DFT results

ScNb3O6 (P6322) by HSE06 hybrid DFT => low-frequency dielectric constant 14.2
Ga2GeTe (I-42d) by HSE06+D3 => average volume per atom 25.6 Å³ per atom
HgAl2Se2 (R-3m), (0001) surface by r²SCAN+rVV10 => E_vac − E_VBM 5.68 eV
KNa5V2O2S6 (P21) by HSE06 hybrid DFT => computed electronic band gap 2.92 eV